Simulation summary

r²SCAN + SOC run on C₁₂H₁₅NO₅ (P2₁) finished: r2SCAN band gap with spin-orbit coupling = 2.79 eV
r²SCAN + SOC run on K₃LiZn₂H₈ (P3̄m1) finished: r2SCAN band gap with spin-orbit coupling = 4.51 eV
r²SCAN + SOC run on C₉H₁₄Cl₄ (P1̄) finished: r2SCAN band gap with spin-orbit coupling = 4.77 eV
r²SCAN + SOC run on Fr₂Ga₂SeS₃ (P1) finished: r2SCAN band gap with spin-orbit coupling = 3.35 eV
r²SCAN + SOC run on BaSr(CN₂)Br₂ (Cm) finished: r2SCAN band gap with spin-orbit coupling = 4.39 eV
r²SCAN + SOC run on PdSnS (P2₁3) finished: r2SCAN band gap with spin-orbit coupling = 0.18 eV
r²SCAN + SOC run on BaCaMgAs₂ (Cmc2₁) finished: r2SCAN band gap with spin-orbit coupling = 0.96 eV
r²SCAN + SOC run on Ba₄B₈TeO₁₉ (Cc) finished: r2SCAN band gap with spin-orbit coupling = 4.47 eV
r²SCAN + SOC run on C₂₀H₁₄N₄ (P1̄) finished: r2SCAN band gap with spin-orbit coupling = 2.10 eV
r²SCAN + SOC run on CuSbOSe (Pmc2₁) finished: r2SCAN band gap with spin-orbit coupling = 0.66 eV
r²SCAN + SOC run on titanium niobium oxide (Cm) finished: r2SCAN band gap with spin-orbit coupling = 1.90 eV
r²SCAN + SOC run on LiGa(SeO₄)₂ (C2/m) finished: r2SCAN band gap with spin-orbit coupling = 3.35 eV